1. Hf$_5$Si$_3$ on a Si(001) substrate: r2SCAN with HSE06 band edges electron injection barrier 0.266 eV, hole injection barrier 0.853 eV
2. monolayer arsenene on Rh(100): r2SCAN+rVV10 with HSE06 band edges (remark: the sheet didn't stay whole; this method failed a lab check: a barrier's change between two contacts, against spectra) electron injection barrier 0.961 eV, hole injection barrier 1.14 eV
3. Zr(0001)/ML MoSSe (S side down): r2SCAN+rVV10 with HSE06 band edges (remark: the sheet didn't stay whole; this method failed a lab check: a barrier's change between two contacts, against spectra) electron injection barrier 0.783 eV, hole injection barrier 1.16 eV
4. Fd-3m LaNi2(110) on R-3m KNdS2(10-14): r2SCAN+rVV10 with HSE06 band edges (remark: this method failed a lab check: a barrier's change between two metals on one substrate; 4f levels left out) electron injection barrier 0.275 eV, hole injection barrier 2.80 eV
5. Fm-3m Au(100)/Cmce Ba$_2$PdF$_6$(111) interface, lattice match 2: r2SCAN+rVV10 with HSE06 band edges (remark: this method failed a lab check: a barrier's change between two metals on one substrate) electron injection barrier 2.29 eV, hole injection barrier 1.73 eV
6. I4/mcm Ni$_2$B(110)/P4/nmm Ba$_2$OTe(001) interface: r2SCAN+rVV10 with HSE06 band edges (remark: this method failed a lab check: a barrier's change between two metals on one substrate) electron injection barrier 0.0670 eV, hole injection barrier 2.35 eV
7. Re on an AlSb(001) substrate: r2SCAN with HSE06 band edges (remark: this method failed a lab check: a barrier's change between two contacts on one III–V crystal; this method failed a lab check: a barrier's change between two nitrides or other such compounds on Si or Ge) electron injection barrier 1.01 eV, hole injection barrier 0.559 eV
8. Fm-3m NdTe(100)/I-42d CuInTe$_2$(001) interface: r2SCAN+rVV10 with HSE06 band edges (remark: this method failed a lab check: a barrier's change between two metals on one substrate; 4f levels left out) electron injection barrier 0.689 eV, hole injection barrier 0.142 eV